Computed values

With r2SCAN meta-GGA, we obtain for a largely disordered LaMo gate electrode on a-ZrO2, with 2 O/nm² at the interface (remark: a learned potential made the glass; this method failed its lab check) an effective work function of 3.320 eV. Calculations on a crystalline Sc3Lu gate electrode on a-HfO2, with 7 O/nm² at the interface with r2SCAN meta-GGA (remark: a learned potential made the glass) yield a work function of the parted electrode of 3.273 eV and a unrelaxed work of separation of 3.535 J/m². With r2SCAN+rVV10, we obtain for the Mg2Ge(111)/AgCuS(001) interface a work of separation of 1.28 J/m², a shortest distance across of 2.49 Å and an interface dipole of -2.32 eV. Calculations on hexagonal Co(0001) on InGaN2(010) [wurtzite (10-10)] with r2SCAN+rVV10 with HSE06 band edges (remark: this method failed a lab check: a barrier's change between two metals on one substrate) yield an electron barrier of -0.01 eV and a hole barrier of 1.60 eV. With r2SCAN+rVV10, we obtain for P42/mnm MoO2(100) on I4/mmm Ba4As2O(101) (remark: this method failed a lab check: work of separation) a work of separation of 1.02 J/m². With r2SCAN+rVV10, we obtain for the PrPt2(100)/ScAl3(100) interface a work of separation of 3.29 J/m², a shortest distance across of 2.43 Å and a contact potential of -0.16 eV. With r2SCAN+rVV10, we obtain for the PaN(110)/LaLuO3(001) interface a shortest distance across of 2.15 Å and an interface dipole of 1.01 eV. With r2SCAN meta-GGA, we obtain for the YZn/4H-SiC(000-1) interface an interface energy of 1.21 J/m². With r2SCAN meta-GGA, we obtain for the a-Pr0.9Sc0.1O1.5/1L-MoS2 interface (remark: a learned potential made the glass; this method failed its lab check) an insulator density of 5.990 g/cm³ and an insulator's optical permittivity of 4.099. Calculations on C54-TiSi2(010)/Si(001) interface with Pt substituted for Ti (1.35·10¹⁴ at./cm²) with HSE06 hybrid DFT (remark: another sort of site lies lower; an idealized interface; the same calculation in r2SCAN failed its lab check) yield an electron barrier of 0.44 eV and a hole barrier of 0.71 eV. Calculations on a Nb3Pt gate electrode on a-Al2O3 with r2SCAN with HSE06 band edges (remark: a learned potential made the glass; doubtful) yield a hole barrier of 4.383 eV. Calculations on P63/mmc WS2(0001) on C2/c Nb2O5(100) with r2SCAN+rVV10 with HSE06 band edges yield a valence offset (film less substrate) of 2.97 eV and a conduction offset (film less substrate) of 0.37 eV. Calculations on CoSi2(111) on RbHgF3(100) with r2SCAN+rVV10 with HSE06 band edges (remark: this method failed a lab check: a barrier's change between two metals on one substrate) yield an electron barrier of -0.06 eV and a hole barrier of 2.29 eV. With r2SCAN+rVV10 with HSE06 band edges, we obtain for a GaSb(110)/InP(110) junction (remark: this method missed its lab check) a conduction offset (film less substrate) of 0.31 eV. With r2SCAN+rVV10, we obtain for the LaSn3(110)/ZnSnP2(110) interface a shortest distance across of 2.80 Å and an interface dipole of -1.46 eV. With r2SCAN+rVV10, we obtain for the V8N(100)/NdOCl(001) interface a shortest distance across of 2.41 Å and an interface dipole of 1.30 eV. Calculations on the rhombohedral LaAlO3(10-14) (distorted by relaxation)/RuO2(100) interface with r2SCAN+rVV10 (remark: an idealized interface; this method failed its lab check) yield an inverse interface capacitance with relaxed ions of 1.1 m²/F and an added equivalent oxide thickness with relaxed ions of 0.4 Å. Calculations on a Co3Mo gate electrode on a-ZrO2 with r2SCAN meta-GGA (remark: a learned potential made the glass) yield a work function of the parted electrode of 4.290 eV and a unrelaxed work of separation of 2.280 J/m². With r2SCAN+rVV10 with HSE06 band edges, we obtain for a BeO2H2(001)/Na3OCl(100) junction a valence offset (film less substrate) of -2.50 eV and a conduction offset (film less substrate) of 1.45 eV. Calculations on I-42d ZnSiAs2(110) on Pm-3m RbHgF3(110) with r2SCAN+rVV10 yield a work of separation of 1.57 J/m², a shortest distance across of 1.63 Å and an interface dipole of 0.14 eV. With dielectric-dependent PBE0, we obtain for the a-BeO/Si interface (remark: a learned potential made the glass; this method failed its lab check) a calculated insulator gap of 8.335 eV. Calculations on the V3Ge/ZnO(0001) interface with r2SCAN meta-GGA yield an interface energy of -0.36 J/m². Calculations on the ZrTe5(010)/BaAu2P4(011) interface with r2SCAN+rVV10 yield a shortest distance across of 2.53 Å and an interface dipole of -0.59 eV. With r2SCAN with HSE06 band edges, we obtain for a crystalline CdW gate electrode on a-HfO2 (remark: a learned potential made the glass; doubtful) a hole barrier of 4.145 eV.